PBEsol ΔSCF on r2SCAN+rVV10 geometries gives an N atom (in C9H24HfN3; bonded to 2 C and Hf; accepting an H bond from O) of the adsorbed product of the step O-H* + Hf(NEtMe)4 → O-Hf(NEtMe)3* + HNEtMe on amorphous SiO2 with 4.1 OH per nm² (coverage 0.69 per nm²) (remark: its lab check passed, but had no case like this; one small patch, and a learned potential made the glass; the surface is metastable, as it has a lower form; the product may have lower forms) a core-level N 1s binding energy (from the vacuum level of the adsorbate-free surface, calibrated to one measured line) of 403.81 eV.

r2SCAN ΔSCF on r2SCAN+rVV10 geometries predicts that an N atom (in C6H18HfN3; bonded to 2 C and Hf; accepting an H bond from N; one of 3 alike) of the adsorbed product of the step N-H* + HfCp(NMe2)3 → N-Hf(NMe2)3* + CpH on β-Si₃N₄(0001) surface with 6.0 NH₂ and 6.0 NH groups per nm² (θ = 0.67 nm⁻²) (remark: its lab check passed, but had no case like this; the product may have lower forms) has a core-level N 1s binding energy (from the vacuum level of the adsorbate-free surface, calibrated to one measured line) of 401.34 eV, a core-level N 1s binding-energy shift (relative to the substrate's own line) of 0.92 eV, an initial-state part of the N 1s shift (relative to the substrate's own line) of 0.57 eV and a final-state (screening) part of the N 1s shift (relative to the substrate's own line) of 0.35 eV.